Computed values

Ca2Ni12Si7 (P-6)
functional: r²SCAN
magnetic moment per atom: 0.0 Bohr magnetons per atom

AlB2-type TiB2, Ag at infinite dilution
functional: r²SCAN
solution energy of Ag: 3.69 eV
Ag dissolution enthalpy under solute-saturated conditions: 3.69 eV
Ag impurity relaxation volume Ω_rel: 5.3 Å³

orthorhombic Ta7Mo intermetallic (Cmmm, no. 65)
functional: r²SCAN
elongation of the equilibrium crystal habit: 1
flatness of the equilibrium crystal habit: 1.01
Wulff-averaged surface energy: 2.72 J/m^2
E_form (5 nm NP): 0.329 eV atom⁻¹
particle sphericity from the Wulff construction: 0.95

ilmenite-type ZnGeO3(0001)
functional: the study of adsorption in HSE06+D4 (starting from r2SCAN's structures)
remark: at this coverage
adsorption energy ΔE_H calculated with HSE06+D4: 1.332 eV

monoclinic AgSbS2 (C2/c, no. 15)
functional: HSE
computed VBM–CBM gap: 2.0 eV
experimental value: band gap 1.7 eV (miargyrite)

monoclinic yttrium carbide (Y4C7) (P21/c, no. 14)
functional: r²SCAN
compression modulus: 121 GPa

hexagonal antiperovskite NaBa3N
functional: r2SCAN+rVV10
cell volume per atom: 43 Å^3/atom

tetragonal BiSnO2Cl (I4mm, no. 107)
functional: r2SCAN+rVV10
shear modulus: 29 GPa
Young's modulus of elasticity: 73 GPa

triclinic AgZn16Si15O48 (P1, no. 1)
functional: r²SCAN
density: 4.38 g cm⁻³

trigonal indium telluride (In3Te4) (P-3m1, no. 164)
functional: r2SCAN+rVV10
shear modulus: 6 GPa
Young's modulus of elasticity: 18 GPa

orthorhombic calcium palladium silicide (Ca2Pd2Si) (Fdd2, no. 43), neutral calcium monovacancy
functional: r²SCAN
change in net spin moment caused by a single vacancy: 0.00 μB

RbGaSe2 (C2/c)
functional: r2SCAN+rVV10
shear modulus: 8 GPa
Young's modulus of elasticity: 21 GPa

wurtzite-derived orthorhombic ZnSnN2 (Pna21, no. 33), aluminum substitutional on tin
functional: a hydrogen-like model (on r2SCAN's band mass)
remark: a hydrogen-like estimate
deepest defect level measured from the nearest band edge: 0.05 eV
aluminum acceptor ionization energy: 0.05 eV

tetragonal calcium mercury antimonide (Ca4Hg3Sb) (I4/mmm, no. 139)
functional: r²SCAN
E_f: -0.8 eV atom⁻¹

rhombohedral U2ScNi9 intermetallic (R3m, no. 160)
functional: r²SCAN
density: 10.81 g cm⁻³
formation energy with respect to competing phases: 43 meV/atom
cohesive energy: 5.00 eV atom⁻¹
density of states at the Fermi level: 0.79 per eV per atom

triclinic strontium gallium oxide (Sr3Ga4O9) (P-1, no. 2), interstitial copper atom
functional: the study of a defect (r2SCAN, against HSE06's band edges)
defect formation energy at mid-gap under the most favorable growth conditions: 0.83 eV
ΔEf of the interstitial (EF at mid-gap, μ of the pure element): 0.83 eV